First-principles data

With r2SCAN+rVV10, we obtain for the band of the rock of NH2 bonded to Si (one mode per cell) at the reacting site after the step N-HfCl2(NH2)* + NH3 → N-HfCl(NH2)2* + HCl (earlier: HfCl4 binds at N-H and loses Cl as HCl, then NH3 replaces the grafted group's Cl with NH2, releasing HCl) on β-Si3N4(0001) with 6.0 NH2 and 6.0 NH per nm² (1.5 nm² cell) (remark: such values missed their lab check in r2SCAN+rVV10; the product may have lower forms; less sure, as it couples to atoms that were held) a harmonic wavenumber of 914 cm-1 and a harmonic wavenumber with D in place of H of 713 cm-1.